Task: estimate the ωB97M-V/SMD//B3LYP-D4 result for the second transition state in the aqueous cleavage of the Ga-P bond of Ga(OH)2(H2O)-PH2 (a cluster model of GaP) by acid hydrolysis with H3O⁺ (6 further explicit waters, etchant at 1 mol/L, hydrolysis; at this point: Ga-P breaks).
Answer: bond order (Wiberg) of the Ga–P linkage to the departing fragment 0.27, partial charge on the central Ga from IAO population analysis 1.30 e and IAO-derived partial atomic charge on the P being displaced 0.14 e